First-principles data

When a 5-layer MoSe2 film with layer sequence AbA CaC AbA BcB CaC (sites lettered from the bottom, anions in capitals) is calculated with r2SCAN+rVV10, the Δz between the facing atomic planes of layers 1 and 2 (bottom layer = 1) is 3.250 Å, the Δz between the facing atomic planes of layers 2 and 3 (bottom layer = 1) is 3.245 Å, the Δz between the facing atomic planes of layers 3 and 4 (bottom layer = 1) is 3.243 Å and the Δz between the facing atomic planes of layers 4 and 5 (bottom layer = 1) is 3.249 Å.